At the r2SCAN with spin–orbit coupling level, holes in monoclinic Hg2SO4 (dimercury sulfate) in P2/c shows a highest power factor over relaxation time (300 K) of 3.5 ×10¹⁰ W/(m K² s), a highest power factor over relaxation time (600 K) of 9.0 ×10¹⁰ W/(m K² s) and a highest power factor over relaxation time (900 K) of 15 ×10¹⁰ W/(m K² s).
At the DFT (r2SCAN) level, BaYAgS3 in Cmcm (at 600 K) shows a lattice thermal conductivity of 0.98 W/(m K), an isotopically pure lattice thermal conductivity of 0.98 W/(m K), a lattice thermal conductivity in 100 nm grains of 0.83 W/(m K), a lattice thermal diffusivity of 0.58 mm²/s, an isochoric heat capacity of 1.67 MJ/(m³ K) and a heat capacity weighted anharmonic linewidth percent of frequency of 6.3.